First-principles data

SiC (silicon carbide) [C2/m], -1.2% axial strain in the [100] direction / DFT-PBEsol / energy relative to the unstrained cell 1.981 meV/atom / uniaxial stress, positive in tension -4.931 GPa
thallium gallium aluminum antimonide (TlGa3Al2Sb6) [P3m1] / DFT (r2SCAN) / density 5.461 g/cm³ / mean distance to the nearest neighbour 2.686 Å / lattice constant a 4.392 Å / lattice constant c 21.81 Å / mean distance from the Sb site to its 4 nearest neighbours 2.704 Å
LaYO3 [P3m1], 1 + 1 superlattice / HSE06+BSE (remark: doubtful) / binding energy of the lowest direct exciton 0.657 eV / energy of the lowest bright exciton 5.327 eV / refractive index at 589 nm with excitons 2.190
ordered YSc0.5In0.5N2 [Cmmm], pressure: 2.5 GPa / DD-RSH-CAM / calculated smallest direct gap 1.917 eV
cesium calcium lanthanum iodide (CsCaLaI6) [P312] / DFT (LDA) (remark: doubtful: it relaxed to a cell whose proportions differ from the given one's by over 8%) / hole mass (harmonic mean over directions) 1.462 m_e / shear modulus (Hill average) 3.41 GPa / Young's modulus (Hill average) 9.46 GPa / elastic constant C11 23.75 GPa / elastic constant C12 14.76 GPa
scandium nitride (Sc2N) [P63mc] / OFR2 / formation energy -1.43 eV/atom
Be2Au intermetallic [Fd-3m] / DFT (r2SCAN) / formation energy -0.12 eV/atom
SrAl2TeSe3 [Aem2] / DFT (r2SCAN) / mean electronic relative permittivity 5.226 / long-wavelength refractive index (mean over directions) 2.286